Computed values

Ru_Ni in FM Ni(111) (site depth 2.0 Å) by rev-vdW-DF2 -> height of Ru above the clean surface's top atoms -1.93 Å, displacement of Ru from the lattice site 0.07 Å, distance from Ru to the nearest Ni 2.47 Å, Bader charge of Ru 0.00 e, change in the slab's magnetic moment -0.1 μB, largest displacement of a host atom 0.08 Å
Ru substituting for one Al atom in the outermost atomic layer of Al-terminated θ-CuAl2(001), Ru moves off-site on relaxation by rev-vdW-DF2 (remark: run without spin, though it may be magnetic) -> height of Ru above the clean surface's top atoms -0.37 Å, displacement of Ru from the lattice site 0.92 Å, distance from Ru to the nearest Al 2.44 Å, distance from Ru to the nearest Cu 2.83 Å, Bader charge of Ru -2.57 e, largest displacement of a host atom 0.83 Å
Ru_Al defect 4.9 Å beneath the Al/Sc-terminated (111) surface of Al3Sc by rev-vdW-DF2 -> height of Ru above the clean surface's top atoms -4.93 Å, displacement of Ru from the lattice site 0.02 Å, distance from Ru to the nearest Al 2.77 Å, distance from Ru to the nearest Sc 2.88 Å, Bader charge of Ru -2.12 e, largest displacement of a host atom 0.15 Å
substitutional Ru atom in the top layer of Pt(111) by rev-vdW-DF2 -> height of Ru above the clean surface's top atoms -0.16 Å, displacement of Ru from the lattice site 0.16 Å, distance from Ru to the nearest Pt 2.67 Å, Bader charge of Ru 0.43 e, largest displacement of a host atom 0.04 Å
ruthenium incorporated at one Sc lattice site 2.6 Å beneath the ScSi(010) surface (Sc-terminated), axes c < a < b by rev-vdW-DF2 -> height of Ru above the clean surface's top atoms -2.82 Å, displacement of Ru from the lattice site 0.39 Å, distance from Ru to the nearest Si 2.48 Å, Bader charge of Ru -0.63 e, largest displacement of a host atom 0.19 Å
Ru in place of one Ti atom 0.2 Å below the Si/Ti-terminated Ti5Si3(0001) surface by rev-vdW-DF2 -> height of Ru above the clean surface's top atoms -0.57 Å, displacement of Ru from the lattice site 0.48 Å, distance from Ru to the nearest Si 2.46 Å, distance from Ru to the nearest Ti 2.65 Å, Bader charge of Ru -1.03 e, largest displacement of a host atom 0.12 Å
Pd(100) with one Pd atom 3.9 Å below the surface replaced by Ru by rev-vdW-DF2 -> height of Ru above the clean surface's top atoms -3.88 Å, displacement of Ru from the lattice site 0.00 Å, distance from Ru to the nearest Pd 2.72 Å, Bader charge of Ru 0.33 e, largest displacement of a host atom 0.04 Å
Ru_Co defect 1.9 Å beneath the Co/Si-terminated (110) surface of CoSi2 by rev-vdW-DF2 (remark: metastable, as the impurity lies lower away from the site) -> height of Ru above the clean surface's top atoms -1.81 Å, displacement of Ru from the lattice site 0.12 Å, distance from Ru to the nearest Si 2.38 Å, Bader charge of Ru -1.53 e, largest displacement of a host atom 0.23 Å
ruthenium replacing one molybdenum atom 1.7 Å beneath the silicon-terminated (10-11) face of hexagonal MoSi2 by rev-vdW-DF2 -> height of Ru above the clean surface's top atoms -1.83 Å, displacement of Ru from the lattice site 0.16 Å, distance from Ru to the nearest Si 2.50 Å, Bader charge of Ru -0.65 e, largest displacement of a host atom 0.12 Å
Ru in place of one Ti atom 4.6 Å below the Si/Ti-terminated C54-TiSi2(131) surface, axes a < b < c by rev-vdW-DF2 -> height of Ru above the clean surface's top atoms -4.61 Å, displacement of Ru from the lattice site 0.02 Å, distance from Ru to the nearest Si 2.53 Å, Bader charge of Ru -0.67 e, largest displacement of a host atom 0.12 Å
Ru in place of one Co atom 4.1 Å below the Al/Co-terminated CoAl(110) surface by rev-vdW-DF2 -> height of Ru above the clean surface's top atoms -4.12 Å, displacement of Ru from the lattice site 0.02 Å, distance from Ru to the nearest Al 2.49 Å, distance from Ru to the nearest Co 2.86 Å, Bader charge of Ru -2.69 e, largest displacement of a host atom 0.06 Å
ruthenium incorporated at one Si lattice site 1.4 Å beneath the NiSi2(111) surface (Si-terminated) by rev-vdW-DF2 -> height of Ru above the clean surface's top atoms -1.47 Å, displacement of Ru from the lattice site 0.03 Å, distance from Ru to the nearest Ni 2.51 Å, distance from Ru to the nearest Si 2.55 Å, Bader charge of Ru -0.45 e, largest displacement of a host atom 0.26 Å
substitutional Ru atom in the top layer of W(100) by rev-vdW-DF2 -> height of Ru above the clean surface's top atoms -0.13 Å, displacement of Ru from the lattice site 0.26 Å, distance from Ru to the nearest W 2.60 Å, Bader charge of Ru -0.61 e, largest displacement of a host atom 0.16 Å
substitutional Ru atom in the top layer of Cu(110) by rev-vdW-DF2 -> height of Ru above the clean surface's top atoms 0.03 Å, displacement of Ru from the lattice site 0.03 Å, distance from Ru to the nearest Cu 2.50 Å, Bader charge of Ru -0.17 e, largest displacement of a host atom 0.04 Å
Ru in place of one Ta atom 0.8 Å below the Si-terminated TaSi2(10-12) surface by rev-vdW-DF2 -> height of Ru above the clean surface's top atoms -1.03 Å, displacement of Ru from the lattice site 0.26 Å, distance from Ru to the nearest Si 2.40 Å, Bader charge of Ru -0.74 e, largest displacement of a host atom 0.26 Å
Ru in place of one Ir atom 0.7 Å below the stepped Ir(211) surface by rev-vdW-DF2 -> height of Ru above the clean surface's top atoms -0.74 Å, displacement of Ru from the lattice site 0.04 Å, distance from Ru to the nearest Ir 2.63 Å, Bader charge of Ru 0.31 e, largest displacement of a host atom 0.01 Å
one Ru-for-Si substitution 4.4 Å deep in tetragonal WSi2(112) with Si termination, Ru moves off-site on relaxation by rev-vdW-DF2 -> height of Ru above the clean surface's top atoms -3.34 Å, displacement of Ru from the lattice site 1.06 Å, distance from Ru to the nearest Si 2.40 Å, distance from Ru to the nearest W 2.49 Å, Bader charge of Ru -0.62 e, largest displacement of a host atom 0.67 Å
Ru in place of one Mo atom 0.7 Å below the stepped Mo(321) surface by rev-vdW-DF2 -> height of Ru above the clean surface's top atoms -0.86 Å, displacement of Ru from the lattice site 0.12 Å, distance from Ru to the nearest Mo 2.53 Å, Bader charge of Ru -0.70 e, largest displacement of a host atom 0.05 Å
Ru in place of one Ta atom 4.0 Å below the Al-terminated Al3Ta(110) surface by rev-vdW-DF2 -> height of Ru above the clean surface's top atoms -4.13 Å, displacement of Ru from the lattice site 0.15 Å, distance from Ru to the nearest Al 2.55 Å, Bader charge of Ru -2.25 e, largest displacement of a host atom 0.07 Å
Ru in place of one Ni atom 0.5 Å below the Ni/Si-terminated NiSi(111) surface, axes b < a < c by rev-vdW-DF2 -> height of Ru above the clean surface's top atoms -0.37 Å, displacement of Ru from the lattice site 0.16 Å, distance from Ru to the nearest Si 2.31 Å, distance from Ru to the nearest Ni 2.70 Å, Bader charge of Ru -0.86 e, largest displacement of a host atom 0.15 Å
ruthenium incorporated at one Al lattice site 5.8 Å beneath the RuAl(100) surface (Al-terminated) by rev-vdW-DF2 (remark: magnetic, but relaxed without spin) -> height of Ru above the clean surface's top atoms -5.79 Å, displacement of Ru from the lattice site 0.01 Å, distance from Ru to the nearest Ru 2.59 Å, distance from Ru to the nearest Al 2.98 Å, Bader charge of Ru -0.04 e, largest displacement of a host atom 0.05 Å
IrSi(011) slab with one Ru atom substituted at the Ir site 3.5 Å below its Si-terminated surface, indexed with b < a < c by rev-vdW-DF2 -> height of Ru above the clean surface's top atoms -3.55 Å, displacement of Ru from the lattice site 0.13 Å, distance from Ru to the nearest Si 2.40 Å, distance from Ru to the nearest Ir 2.85 Å, Bader charge of Ru -0.62 e, largest displacement of a host atom 0.22 Å